Within PBEsol, VRuPtAu [Pmmm] (-1.5% biaxial strain in the (100) plane) is found to have a lowest ω_opt(Γ) (< 0 if imaginary) of -26.22 cm⁻¹.
Within r2SCAN, RbTlTeSe4 [Cm] (on the lattice of KTlTeSe4) is found to have a lowest ω_opt(Γ) (< 0 if imaginary) of 32.57 cm⁻¹.
SrLi2SiTe4 [I-42m] (+2.4% biaxial strain in the (001) plane, other dimensions held) was studied in r2SCAN, where its lowest ω_opt(Γ) (< 0 if imaginary) equals 52.65 cm⁻¹.
Within HSE06, B2 CoAl (+2% biaxial strain in the (111) plane) is found to have a lowest ω_opt(Γ) (< 0 if imaginary) of 307.9 cm⁻¹.
chalcopyrite BeGeN2 was studied in PET-OMat-S (machine-learned potential), where its lowest ω_opt(Γ) (< 0 if imaginary) equals 250.2 cm⁻¹.
Within SevenNet-l3i5 (machine-learned potential), Cu2GaAl2 [P-3m1] is found to have a lowest ω_opt(Γ) (< 0 if imaginary) of 90.85 cm⁻¹.
Mg4AlNbO8 [F-43m] was studied in PBEsol, where its lowest ω_opt(Γ) (< 0 if imaginary) equals 162.4 cm⁻¹, its mean clamped-ion dielectric constant equals 3.510, its average lattice thermal conductivity at 300 K equals 13.12 W/m-K, its isotopically pure lattice thermal conductivity κ_pure at 300 K, averaged over x, y and z equals 13.29 W/m-K, its mean long-wavelength refractive index equals 1.874 and its birefringence (ne − no) equals 0.000.
Within r2SCAN, AlN [R3m] (at 5 GPa) is found to have a lowest ω_opt(Γ) (< 0 if imaginary) of 144.9 cm⁻¹, an average lattice thermal conductivity at 300 K of 259.5 W/m-K, a lattice thermal conductivity κ⊥ (normal to c) at 300 K of 285.9 W/m-K and an isotopically pure lattice thermal conductivity κ_pure at 300 K, averaged over x, y and z of 259.9 W/m-K. In the lab, AlN (hexagonal, P63mc) at ambient pressure shows a thermal conductivity of 285 W/(m K). In the lab, AlN (wurtzite, P63mc) at ambient pressure shows a thermal conductivity of 2.85 W/(cm K), or 285 W/(m K) (300 K, highest measured value).
Ba3Bi2Se6 [R-3m] was studied in rVV10, where its lowest ω_opt(Γ) (< 0 if imaginary) equals 21.79 cm⁻¹.
LaYInAl [F-43m] (on the lattice of LaYInZn) was studied in r2SCAN, where its lowest ω_opt(Γ) (< 0 if imaginary) equals 125.5 cm⁻¹.
Within PET-OMat-S (machine-learned potential), NiPdZn2As2 [P-4m2] is found to have a lowest ω_opt(Γ) (< 0 if imaginary) of 63.11 cm⁻¹.
Within MEAM (force field), PdCu4 [I4/m] (+1.5% uniaxial strain along [001]) is found to have a lowest ω_opt(Γ) (< 0 if imaginary) of 155.0 cm⁻¹.
LaEuPo2 [P4/mmm] (+0.75% shear strain between [001] and [100]) was studied in PBEsol, where its lowest ω_opt(Γ) (< 0 if imaginary) equals 37.19 cm⁻¹.
Within SevenNet-l3i5 (machine-learned potential), SrAgO2 [P4/mmm] (+1.6% uniaxial strain along [001], other dimensions held) is found to have a lowest ω_opt(Γ) (< 0 if imaginary) of 84.86 cm⁻¹.
Within HSE12s, MgCd2ZnSO3 [Pm] (+1.6% uniaxial strain along [010], other dimensions held) is found to have a lowest ω_opt(Γ) (< 0 if imaginary) of 70.67 cm⁻¹.
Within r2SCAN, CsKLa2O4 [P-6m2] is found to have a lowest ω_opt(Γ) (< 0 if imaginary) of 36.49 cm⁻¹, an average lattice thermal conductivity at 300 K of 4.134 W/m-K, a lattice thermal conductivity κ⊥ (normal to c) at 300 K of 5.157 W/m-K, a c-axis lattice thermal conductivity at 300 K of 2.087 W/m-K and an isotopically pure lattice thermal conductivity κ_pure at 300 K, averaged over x, y and z of 4.141 W/m-K.
TiNb2Mo [F-43m] was studied in PET-OMat-S (machine-learned potential), where its lowest ω_opt(Γ) (< 0 if imaginary) equals 134.4 cm⁻¹.
Within MACE-MPA-0 (machine-learned potential), LuCoBN [P4/nmm] is found to have a lowest ω_opt(Γ) (< 0 if imaginary) of 97.80 cm⁻¹.
Within PET-OMAD-S (machine-learned potential), Na2SnZrTe4 [P2/m] is found to have a lowest ω_opt(Γ) (< 0 if imaginary) of 35.89 cm⁻¹.
Within PET-OMAD-S (machine-learned potential), NaAsSe2 [R3m] is found to have a lowest ω_opt(Γ) (< 0 if imaginary) of 68.39 cm⁻¹.
In2AsN [P4/mmm] (at 2 GPa) was studied in PET-OMat-S (machine-learned potential), where its lowest ω_opt(Γ) (< 0 if imaginary) equals -184.1 cm⁻¹.
Hg6S3Se2Te [P3m1] was studied in MACE-MPA-0 (machine-learned potential), where its lowest ω_opt(Γ) (< 0 if imaginary) equals 15.96 cm⁻¹.
Na2N2C2SO [Pm] was studied in r²SCAN+D3(BJ), where its lowest ω_opt(Γ) (< 0 if imaginary) equals 51.98 cm⁻¹, its mean clamped-ion dielectric constant equals 2.476 and its mean long-wavelength refractive index equals 1.573.
Na2IrNi [R3m] was studied in HSE06+D3(BJ) (remark: doubtful: the run may have ended in a false, metastable or unconverged electronic or spin state), where its lowest ω_opt(Γ) (< 0 if imaginary) equals -442.2 cm⁻¹.
Within PBEsol, loellingite FeAs2 is found to have a lowest ω_opt(Γ) (< 0 if imaginary) of 129.2 cm⁻¹.
Within SevenNet-l3i5 (machine-learned potential), V2Ir3Si [P4/mmm] is found to have a lowest ω_opt(Γ) (< 0 if imaginary) of 67.80 cm⁻¹.
Within PBEsol, Sc4O2SbTe [P-6m2] is found to have a lowest ω_opt(Γ) (< 0 if imaginary) of 76.43 cm⁻¹, a phonon-limited basal-plane resistivity at 300 K of 33.59 μΩ cm and a conduction-electron mean free path at 300 K of 4.501 nm.
Within PBEsol, AlZn3 [Pm-3m] (on the lattice of AlPd3) is found to have a lowest ω_opt(Γ) (< 0 if imaginary) of 118.3 cm⁻¹.
w-BN [P6_3mc] (+3.38% shear strain between [1-100] and [11-20]) was studied in LDA, where its lowest ω_opt(Γ) (< 0 if imaginary) equals 473.5 cm⁻¹, its mean clamped-ion dielectric constant equals 4.581 and its mean long-wavelength refractive index equals 2.140. Measurements on unstrained BN (cubic) find an electronic permittivity of 4.5 (polycrystal, 298 K, hot-pressed compact of crystallites, infrared reflectivity oscillator analysis). Measurements on unstrained BN (zinc blende, F-43m) find a refractive index of 2.1 (300 K, infrared).
Sn8CSi [I-4] was studied in r2SCAN, where its lowest ω_opt(Γ) (< 0 if imaginary) equals 54.62 cm⁻¹.
Within HSE06, TiTa4 [R-3m] (-3.6% biaxial strain in the (0001) plane) is found to have a lowest ω_opt(Γ) (< 0 if imaginary) of 76.40 cm⁻¹.
ZrHfS3Te [P3m1] was studied in rVV10, where its lowest ω_opt(Γ) (< 0 if imaginary) equals 17.97 cm⁻¹.